Relaxed structures from a DFT study of W on C's site at the 30° Shockley partial in C (Fd-3m)

They can include metastable forms and reference structures, such as a clean host or a free molecule. Learned potentials proposed many of the starting structures, and made any amorphous part.

The defect in the dipole's cell (C575W, charge -3, net moment 1 μB), relaxed in r2SCAN:
576
Lattice="13.4648 -12.3769 0.6472 12.7765 12.3769 -0.4994 0 0 10.0687" pbc="T T T"
C 7.851 5.897 -0.184
C 10.814 3.844 -0.056
C 16.622 4.385 -0.063
C 12.254 5.905 -0.056
C 16.607 5.917 -0.078
C 9.33 6.401 -0.128
C 18.051 6.439 -0.119
C 9.338 7.934 -0.121
C 10.811 8.469 -0.059
C 9.403 1.78 -0.021
C 13.78 1.8 0.022
C 10.85 2.306 -0.014
C 15.216 2.32 0.003
C 15.182 3.861 -0.034
C 12.267 4.364 -0.042
C 13.707 6.421 -0.049
C 13.713 7.961 -0.038
C 15.164 8.473 -0.044
C 10.847 10.012 -0.011
C 15.187 10.012 -0.011
C 12.321 10.544 0.018
C 8.115 -0.29 0.137
C 12.401 -0.261 0.095
C 9.508 0.238 0.08
C 13.835 0.256 0.079
C 8.14 -1.848 0.209
C 16.846 -1.792 0.181
C 18.369 -4.384 0.305
C 6.731 -3.931 0.316
C 6.731 -2.448 0.306
C 19.835 -2.309 0.338
C 5.274 -4.422 0.379
C 19.834 -3.868 0.367
C 3.846 -1.856 0.467
C 21.333 -1.863 0.492
C 21.436 -0.363 0.579
C 3.884 -0.28 0.555
C 2.506 0.251 0.616
C 25.877 -0.261 0.745
C 2.627 1.815 0.738
C 24.442 0.256 0.8
C 4.125 2.314 0.802
C 4.156 3.856 0.863
C 21.675 2.418 1.006
C 21.676 3.939 1
C 5.637 4.347 0.976
C 7.11 6.421 1.037
C 20.266 1.888 1.09
C 8.606 3.834 1.138
C 18.791 4.415 1.125
C 18.78 5.938 1.117
C 6.023 -0.433 1.203
C 20.328 0.392 1.193
C 7.182 1.742 1.156
C 8.638 2.291 1.188
C 17.392 2.338 1.224
C 13.004 3.852 1.229
C 17.357 3.878 1.185
C 10.07 4.356 1.177
C 14.45 4.37 1.221
C 10.06 5.899 1.161
C 14.435 5.909 1.208
C 11.523 6.419 1.195
C 15.882 6.425 1.19
C 11.53 7.964 1.209
C 15.884 7.958 1.196
C 12.994 8.48 1.228
C 14.591 -0.255 1.349
C 18.975 -0.214 1.345
C 11.66 0.252 1.34
C 16.03 0.265 1.329
C 11.596 1.793 1.272
C 15.962 1.81 1.265
C 13.04 2.312 1.266
C 13.027 10.024 1.268
C 14.488 10.539 1.273
C 11.729 -10.544 1.394
C 13.194 -10.027 1.388
C 13.234 -8.481 1.431
C 14.697 -7.974 1.447
C 13.235 -3.854 1.446
C 13.204 -2.314 1.415
C 10.288 -1.811 1.422
C 14.65 -1.798 1.409
C 10.229 -0.27 1.365
C 7.345 0.204 1.353
C 10.349 -7.944 1.473
C 10.353 -6.414 1.483
C 14.71 -6.429 1.467
C 11.8 -5.902 1.463
C 16.172 -5.924 1.497
C 11.789 -4.367 1.455
C 16.166 -4.374 1.489
C 8.883 -3.872 1.5
C 17.627 -3.862 1.527
C 8.859 -2.338 1.468
C 17.608 -2.305 1.483
C 19.072 -1.776 1.515
C 19.108 -6.472 1.617
C 7.451 -5.919 1.564
C 7.445 -4.404 1.559
C 6.005 -1.903 1.552
C 20.578 -4.406 1.674
C 4.552 -3.91 1.66
C 22.076 -3.94 1.749
C 4.568 -2.388 1.672
C 22.067 -2.431 1.782
C 4.736 0.214 1.792
C 23.612 -1.831 1.895
C 1.791 -0.269 1.852
C 0.382 0.26 1.884
C 23.794 -0.295 2.032
C 4.862 1.763 2.058
C 22.352 2.002 2.25
C 6.383 2.243 2.303
C 6.381 3.815 2.286
C 20.954 4.457 2.297
C 7.851 5.904 2.337
C 19.532 2.415 2.393
C 19.512 3.928 2.365
C 7.855 4.345 2.356
C 16.61 5.917 2.437
C 9.325 6.416 2.401
C 18.054 6.44 2.396
C 9.331 7.963 2.409
C 9.394 1.779 2.498
C 13.784 1.8 2.536
C 18.125 1.843 2.485
C 10.847 2.304 2.504
C 15.221 2.319 2.517
C 10.812 3.845 2.461
C 15.185 3.86 2.481
C 12.267 4.364 2.474
C 16.625 4.384 2.452
C 12.253 5.906 2.461
C 13.708 6.423 2.468
C 13.714 7.964 2.479
C 10.804 8.485 2.467
C 15.169 8.476 2.472
C 10.832 10.035 2.509
C 15.2 10.018 2.504
C 12.323 10.551 2.542
C 13.916 -10.546 2.624
C 12.41 -0.26 2.607
C 16.775 -0.24 2.609
W 21.757 -0.017 2.603
C 9.469 0.24 2.61
C 13.844 0.257 2.591
C 18.203 0.294 2.578
C 11.026 -9.984 2.686
C 15.384 -10.035 2.651
C 15.421 -8.493 2.705
C 11.077 -8.448 2.714
C 12.522 -7.945 2.701
C 12.532 -6.411 2.717
C 13.984 -5.905 2.721
C 9.616 -4.375 2.745
C 13.974 -4.365 2.714
C 11.057 -3.855 2.714
C 15.428 -3.854 2.726
C 11.027 -2.319 2.682
C 15.399 -2.311 2.691
C 8.117 -1.83 2.731
C 12.464 -1.801 2.66
C 16.853 -1.788 2.7
C 8.024 -0.299 2.664
C 16.892 -7.995 2.754
C 8.176 -6.414 2.796
C 16.904 -6.447 2.775
C 9.626 -5.901 2.755
C 18.367 -5.945 2.839
C 18.365 -4.394 2.824
C 6.712 -3.889 2.837
C 6.698 -2.347 2.826
C 5.272 -4.413 2.896
C 19.818 -3.881 2.888
C 19.84 -2.328 2.862
C 21.31 -1.99 2.98
C 3.882 -1.856 2.982
C 3.99 -0.299 3.063
C 2.555 0.247 3.118
C 25.914 -0.255 3.275
C 24.524 0.264 3.288
C 2.639 1.811 3.25
C 4.131 2.307 3.315
C 4.16 3.855 3.377
C 21.67 2.533 3.528
C 21.668 4.002 3.547
C 5.64 4.349 3.493
C 18.778 5.942 3.637
C 7.114 6.431 3.56
C 7.16 1.735 3.683
C 20.219 1.999 3.669
C 8.631 2.285 3.707
C 17.381 2.343 3.745
C 8.602 3.832 3.656
C 13.004 3.852 3.744
C 17.352 3.882 3.706
C 10.069 4.355 3.695
C 14.45 4.37 3.737
C 18.786 4.423 3.653
C 10.059 5.9 3.679
C 14.435 5.909 3.724
C 11.523 6.42 3.712
C 15.881 6.425 3.706
C 11.53 7.966 3.723
C 15.882 7.956 3.714
C 12.995 8.481 3.745
C 11.664 0.252 3.847
C 16.014 0.267 3.847
C 11.598 1.793 3.785
C 15.954 1.812 3.784
C 13.04 2.312 3.78
C 13.03 10.026 3.782
C 14.492 10.54 3.789
C 11.766 -10.517 3.892
C 13.212 -10.012 3.898
C 13.245 -8.467 3.946
C 13.204 -2.312 3.931
C 10.29 -1.811 3.933
C 14.647 -1.797 3.925
C 10.236 -0.269 3.871
C 14.583 -0.254 3.865
C 18.946 -0.172 3.888
C 7.27 0.202 3.938
C 20.232 0.553 3.852
C 14.702 -7.966 3.964
C 10.357 -7.912 3.995
C 10.358 -6.397 4.003
C 14.714 -6.423 3.985
C 11.805 -5.891 3.982
C 16.174 -5.919 4.015
C 11.791 -4.361 3.973
C 16.168 -4.369 4.008
C 8.884 -3.872 4.012
C 13.237 -3.85 3.963
C 17.631 -3.855 4.046
C 8.861 -2.339 3.979
C 17.615 -2.295 4.006
C 19.091 -1.752 4.039
C 19.11 -6.466 4.135
C 7.451 -5.918 4.077
C 7.446 -4.404 4.068
C 20.579 -4.386 4.199
C 4.548 -3.914 4.182
C 4.558 -2.396 4.209
C 5.98 -1.901 4.163
C 22.068 -3.884 4.307
C 22.055 -2.319 4.324
C 23.564 -1.781 4.411
C 1.805 -0.268 4.369
C 4.659 0.22 4.377
C 0.396 0.264 4.399
C 22.54 0.615 4.371
C 5.969 -0.43 4.526
C 23.766 -0.189 4.53
C 21.295 0.065 4.635
C 4.841 1.773 4.587
C 22.45 2.022 4.703
C 6.376 2.255 4.824
C 6.378 3.819 4.804
C 20.948 4.469 4.836
C 19.505 2.438 4.941
C 19.498 3.95 4.916
C 7.855 4.346 4.873
C 7.852 5.904 4.854
C 9.327 6.416 4.917
C 18.05 6.442 4.915
C 9.334 7.963 4.927
C 9.403 1.78 5.012
C 18.1 1.852 5.013
C 10.85 2.306 5.019
C 15.212 2.322 5.034
C 10.814 3.845 4.977
C 15.18 3.862 4.998
C 12.267 4.364 4.99
C 16.619 4.388 4.97
C 12.254 5.906 4.977
C 16.606 5.919 4.955
C 13.707 6.422 4.984
C 13.713 7.962 4.995
C 10.806 8.488 4.975
C 15.164 8.473 4.99
C 10.833 10.042 5.013
C 15.188 10.012 5.024
C 13.922 -10.542 5.14
C 12.401 -0.26 5.124
C 16.741 -0.24 5.132
C 9.509 0.238 5.113
C 13.833 0.257 5.108
C 18.152 0.294 5.105
C 13.778 1.8 5.053
C 12.32 10.552 5.053
C 15.389 -10.034 5.168
C 11.09 -9.926 5.189
C 15.425 -8.491 5.221
C 11.098 -8.42 5.23
C 12.535 -7.931 5.219
C 12.538 -6.404 5.235
C 13.986 -5.901 5.239
C 13.974 -4.364 5.231
C 11.055 -3.853 5.233
C 15.424 -3.855 5.244
C 11.024 -2.318 5.2
C 15.391 -2.312 5.207
C 8.14 -1.848 5.244
C 12.46 -1.801 5.177
C 16.837 -1.79 5.217
C 8.116 -0.29 5.17
C 16.896 -7.993 5.271
C 8.172 -6.402 5.332
C 16.907 -6.442 5.292
C 9.625 -5.896 5.279
C 9.614 -4.371 5.266
C 18.371 -4.377 5.344
C 6.731 -2.448 5.341
C 18.374 -5.937 5.358
C 5.274 -4.421 5.413
C 6.731 -3.931 5.352
C 19.838 -3.856 5.412
C 19.828 -2.292 5.405
C 3.848 -1.857 5.502
C 3.886 -0.28 5.594
C 21.323 -1.843 5.662
C 2.51 0.252 5.656
C 25.892 -0.254 5.79
C 24.483 0.282 5.813
C 2.629 1.816 5.775
C 4.127 2.315 5.838
C 4.158 3.859 5.898
C 21.283 -0.332 6.008
C 21.681 2.415 6.034
C 5.639 4.351 6.011
C 21.676 3.939 6.06
C 7.116 6.429 6.076
C 6.024 -0.433 6.238
C 7.182 1.742 6.19
C 20.226 1.91 6.177
C 8.639 2.29 6.222
C 8.606 3.833 6.172
C 17.343 3.892 6.226
C 10.071 4.355 6.21
C 18.775 4.447 6.174
C 10.061 5.897 6.195
C 14.434 5.909 6.241
C 18.771 5.956 6.162
C 11.523 6.42 6.226
C 15.88 6.427 6.224
C 11.531 7.967 6.238
C 15.883 7.958 6.23
C 11.595 1.792 6.305
C 15.941 1.815 6.303
C 13.037 2.312 6.299
C 17.364 2.351 6.264
C 13.003 3.852 6.262
C 14.448 4.371 6.255
C 12.994 8.48 6.261
C 13.026 10.024 6.3
C 14.487 10.538 6.308
C 11.763 -10.517 6.416
C 13.214 -10.017 6.421
C 13.2 -2.315 6.449
C 14.639 -1.799 6.443
C 10.229 -0.27 6.399
C 14.568 -0.254 6.384
C 18.829 -0.218 6.407
C 7.346 0.204 6.388
C 11.66 0.252 6.373
C 15.988 0.267 6.367
C 13.245 -8.472 6.466
C 14.703 -7.97 6.483
C 10.354 -7.936 6.513
C 10.353 -6.409 6.524
C 14.712 -6.426 6.503
C 11.802 -5.899 6.5
C 16.172 -5.922 6.533
C 11.788 -4.366 6.491
C 16.163 -4.375 6.525
C 8.883 -3.87 6.537
C 13.233 -3.854 6.481
C 8.86 -2.337 6.503
C 17.584 -2.312 6.525
C 10.288 -1.81 6.457
C 7.449 -5.91 6.61
C 7.444 -4.399 6.601
C 17.621 -3.86 6.564
C 6.005 -1.903 6.587
C 19.029 -1.771 6.56
C 20.134 0.401 6.628
C 19.112 -6.464 6.653
C 20.587 -4.388 6.716
C 4.551 -3.909 6.695
C 4.568 -2.388 6.707
C 22.078 -3.904 6.824
C 4.738 0.214 6.828
C 22.099 -2.371 6.875
C 23.598 -1.826 6.927
C 1.787 -0.27 6.894
C 0.372 0.259 6.925
C 23.717 -0.254 7.027
C 22.318 0.274 7.073
C 4.862 1.763 7.093
C 22.382 1.858 7.222
C 6.383 2.243 7.337
C 6.382 3.814 7.32
C 20.957 4.441 7.34
C 19.507 2.458 7.422
C 19.498 3.951 7.407
C 7.856 4.342 7.389
C 7.853 5.9 7.37
C 9.329 6.406 7.432
C 18.049 6.45 7.435
C 9.337 7.949 7.443
C 9.395 1.778 7.533
C 18.089 1.852 7.52
C 10.847 2.302 7.538
C 10.813 3.841 7.494
C 15.179 3.863 7.518
C 12.267 4.363 7.507
C 16.617 4.39 7.49
C 12.254 5.904 7.494
C 16.605 5.922 7.475
C 13.708 6.422 7.501
C 13.715 7.963 7.512
C 10.81 8.476 7.496
C 15.169 8.476 7.506
C 10.842 10.025 7.541
C 15.2 10.017 7.539
C 12.404 -0.26 7.644
C 9.47 0.24 7.644
C 13.833 0.257 7.629
C 18.09 0.278 7.615
C 13.777 1.801 7.573
C 15.21 2.322 7.555
C 12.317 10.543 7.573
C 13.916 -10.547 7.663
C 11.047 -10.012 7.705
C 15.385 -10.035 7.689
C 11.067 -8.467 7.747
C 15.422 -8.492 7.741
C 12.519 -7.96 7.737
C 13.968 -4.371 7.749
C 11.025 -2.32 7.718
C 15.382 -2.318 7.727
C 12.46 -1.802 7.696
C 16.823 -1.796 7.738
C 8.025 -0.299 7.699
C 16.707 -0.246 7.654
C 16.895 -7.992 7.79
C 8.178 -6.42 7.841
C 12.526 -6.42 7.753
C 16.907 -6.442 7.81
C 9.626 -5.904 7.795
C 13.979 -5.912 7.757
C 9.615 -4.376 7.783
C 11.055 -3.857 7.75
C 15.419 -3.86 7.762
C 8.117 -1.829 7.766
C 18.376 -5.935 7.874
C 5.269 -4.407 7.934
C 18.373 -4.374 7.859
C 6.711 -3.884 7.874
C 19.849 -3.851 7.923
C 6.697 -2.344 7.862
C 19.846 -2.278 7.904
C 3.881 -1.856 8.016
C 21.394 -1.806 8.111
C 3.989 -0.3 8.097
C 2.552 0.245 8.153
C 20.252 0.425 8.236
C 25.865 -0.263 8.305
C 21.601 -0.225 8.309
C 24.442 0.26 8.336
C 2.638 1.81 8.287
C 4.131 2.306 8.35
C 4.16 3.855 8.412
C 21.678 2.392 8.538
C 5.64 4.347 8.526
C 20.251 1.91 8.6
C 21.683 3.922 8.564
C 7.114 6.425 8.589
C 7.16 1.734 8.717
C 8.631 2.283 8.741
C 8.602 3.828 8.69
C 17.348 3.884 8.742
C 10.071 4.349 8.726
C 18.784 4.427 8.685
C 10.062 5.888 8.709
C 18.776 5.945 8.674
C 11.525 6.414 8.743
C 15.879 6.426 8.743
C 15.881 7.956 8.75
C 18.957 -0.215 8.837
C 11.597 1.793 8.822
C 15.947 1.812 8.823
C 13.038 2.312 8.817
C 17.375 2.344 8.781
C 13.003 3.852 8.78
C 14.448 4.371 8.773
C 14.434 5.909 8.76
C 11.534 7.957 8.757
C 12.996 8.477 8.778
C 13.03 10.022 8.816
C 14.49 10.538 8.82
C 11.742 -10.544 8.937
C 13.2 -10.028 8.939
C 10.235 -0.269 8.908
C 14.571 -0.256 8.909
C 11.663 0.252 8.884
C 15.995 0.264 8.891
C 13.234 -8.483 8.984
C 10.35 -7.951 9.027
C 14.697 -7.974 9
C 10.352 -6.418 9.038
C 14.709 -6.43 9.019
C 11.798 -5.907 9.017
C 16.172 -5.923 9.05
C 11.787 -4.37 9.008
C 16.164 -4.374 9.041
C 8.884 -3.872 9.047
C 13.232 -3.857 8.999
C 8.861 -2.338 9.015
C 13.199 -2.316 8.968
C 17.599 -2.304 9.033
C 10.289 -1.811 8.969
C 14.639 -1.801 8.964
C 7.27 0.202 8.972
C 7.451 -5.918 9.111
C 7.445 -4.403 9.102
C 17.627 -3.858 9.079
C 19.068 -1.765 9.06
C 19.112 -6.467 9.168
C 20.584 -4.392 9.227
C 4.547 -3.912 9.218
C 4.557 -2.395 9.244
C 5.979 -1.899 9.198
C 22.073 -3.908 9.322
C 22.091 -2.372 9.361
C 1.792 -0.271 9.395
C 4.658 0.22 9.41
C 0.372 0.257 9.429
C 23.594 -1.834 9.456
C 5.969 -0.43 9.56
C 23.703 -0.264 9.578
C 22.281 0.253 9.599
C 4.841 1.772 9.621
C 22.358 1.839 9.759
C 6.378 3.817 9.838
C 20.957 4.439 9.846
C 6.375 2.254 9.857
C 19.542 2.376 9.923
C 19.518 3.911 9.91
C 7.854 4.343 9.905
C 18.128 1.833 10.029
C 18.22 0.289 10.109
C 13.909 -10.551 10.177
C 11.03 -10.027 10.228
C 15.382 -10.039 10.203
C 11.023 -2.32 10.235
C 15.394 -2.313 10.242
C 12.459 -1.802 10.214
C 16.776 -0.245 10.151
C 11.06 -8.476 10.264
C 15.42 -8.496 10.255
C 12.514 -7.966 10.253
C 16.893 -7.996 10.305
C 8.176 -6.418 10.348
C 12.524 -6.423 10.269
C 16.905 -6.446 10.325
C 9.624 -5.906 10.308
C 13.979 -5.913 10.273
C 9.613 -4.376 10.298
C 13.97 -4.37 10.266
C 11.054 -3.857 10.266
C 15.424 -3.858 10.278
C 18.372 -5.942 10.39
